Formula & Space group & System & Functional & Remark & ω_max(Γ) [cm^-1] \\
\hline
Co1 Ni1 Pt4 & P4/mmm, #123 & uniaxial [100] strain of +2.25%, laterally clamped & PBEsol & without LO-TO splitting & 239 \\